- LaMnSi3 (space group I4mm): mBEEF formation energy per atom -0.26 eV atom⁻¹
- Ga2 S5 (space group C2/m, monoclinic): r2SCAN+D4 formation energy per atom -0.49 eV atom⁻¹
- As1 K2 Na1 (space group F-43m, cubic): DFT (LDA) formation energy per atom -0.38 eV atom⁻¹
- Si4 Ta1 Ti2 W1 (space group Pmm2, orthorhombic): DFT (r2SCAN) formation energy per atom -0.30 eV atom⁻¹